{"formula": "CoSi2(110) slab with one Br atom substituted at the Si site 1.9 Å below its Co/Si-terminated surface", "xc": "rev-vdW-DF2", "remark": "metastable, as the impurity lies over 1 eV lower away from the site", "signed vertical distance of Br above the clean slab's top atoms [Å]": -1.70, "Br offset from the lattice site [Å]": 0.19, "distance between Br and the closest Co atom [Å]": 2.30, "distance between Br and the closest Si atom [Å]": 2.76, "AIM atomic charge q_Br [e]": -0.29, "Δr_max (host atoms) [Å]": 0.39}